Simulation summary

At the LAK on r²SCAN geometries level, a Zn atom (neighbours O at 1.96, 1.98, 2.01 and 2.02 Å; H at 1.73 Å; nearest metal Zn at 2.81 Å; 1.73 Å from the defect) at interstitial H (charge 0; as H on metal; nearest metals Zn at 1.7 Å, Zn at 1.8 Å, Ga at 2.6 Å, Ga at 3.3 Å and Zn at 3.3 Å) in a-InGaZnO4 at a low density of 5.53 g/cm³ (remark: a learned potential made the glass; the isotropic part lacks core polarization; this form is never the stable one in HSE06) shows an A_iso(⁶⁷Zn) of -59.8 MHz, a zinc-67 principal hyperfine parameter A of smallest magnitude of -38.9 MHz, an intermediate-magnitude principal component of the zinc-67 hyperfine interaction of -60.9 MHz and a largest-magnitude principal value of the ⁶⁷Zn hyperfine tensor of -79.5 MHz.